Calculated properties

extra O atom at an interstitial site near the amorphous HfO2/amorphous InGaZnO4 interface, 0.8 Å into the amorphous HfO2 from interface 2, bonded to 1 Hf + 1 In + 1 O at charge 0, bonded to 3 Hf + 1 In at charge -2 by HSE06 hybrid DFT (remark: one site in one model; not converged with the cell's size; this method missed its lab check; includes rebonding) => configuration-coordinate difference ΔQ between the 0 and -2 charge states 11.6 amu^½ Å
interstitial H near the interface of HfO2 on In-terminated InAs(001), 7.1 Å into the InAs from interface 2, the lower cation-terminated (001) face of InAs against HfO2, bonded to 1 As at charge +1, bonded to 1 In at charge -1 by HSE06 hybrid DFT (remark: one site in one model; one charge is only metastable; its depth differs with its charge; this method missed its lab check; includes rebonding) => configuration-coordinate difference ΔQ between the 0 and -1 charge states 10.1 amu^½ Å
As vacancy near the Al2O3/Ga-terminated GaAs(001) interface, 7.6 Å into the GaAs from interface 1, the upper cation-terminated (001) face of GaAs against Al2O3, at a site bonded to 4 Ga by HSE06 hybrid DFT (remark: one site in one model; the defect moves or rebonds away from this site; not converged with the cell's size; this method missed its lab check; includes rebonding) => configuration-coordinate difference ΔQ between the -1 and -3 charge states 22.0 amu^½ Å
beta-Ga2O3 (space group C2/m), Mg on Ga's site next to a vacancy of Ga, on the Ga site with 4 O neighbours at a mean 1.84 Å and the Ga site with 6 O neighbours at a mean 2.00 Å, net spin 2 μB at charge -2 and 1 μB at charge -3, in a metastable form at charge -2 by HSE06 hybrid DFT (remark: the pair isn't bound at some charges; an unsure charge correction; its two charges lie on unlike sites) => configuration-coordinate difference ΔQ between the q = -2 and q = -3 equilibrium geometries 2.83 amu^½ Å, maximum atomic displacement between charge states -2 and -3 0.17 Å
wurtzite ZnO (space group P63mc), F on O's site next to interstitial H, net spin 1 μB at charge +1 and 0 μB at charge 0 by DD-r²SCAN (remark: one charge is never the lowest (negative U); the pair isn't bound at some charges) => configuration-coordinate difference ΔQ between the q = +1 and q = 0 equilibrium geometries 5.25 amu^½ Å, maximum atomic displacement between charge states +1 and 0 1.02 Å
Si (silicon), nearest-neighbor Ge_Si–Cl_i pair, net spin 0 μB at charge +1 and 1 μB at charge 0 by r2SCAN meta-GGA (remark: the pair isn't bound at some charges; depends on the cell's size) => configuration-coordinate difference ΔQ between the q = +1 and q = 0 equilibrium geometries 0.50 amu^½ Å, maximum atomic displacement between charge states +1 and 0 0.05 Å
β-silicon nitride, nearest-neighbor Hf_Si–Mg_Si pair, net spin 1 μB at charge +1 and 0 μB at charge 0, in a metastable form at charge 0 by DD-r²SCAN => configuration-coordinate difference ΔQ between the q = +1 and q = 0 equilibrium geometries 1.25 amu^½ Å, maximum atomic displacement between charge states +1 and 0 0.14 Å
GaN (gallium nitride), nearest-neighbor Sc_Ga–N_i pair, net spin 1 μB at charge +2 and 2 μB at charge +1 by HSE06 hybrid DFT => configuration-coordinate difference ΔQ between the q = +2 and q = +1 equilibrium geometries 3.40 amu^½ Å, maximum atomic displacement between charge states +2 and +1 0.51 Å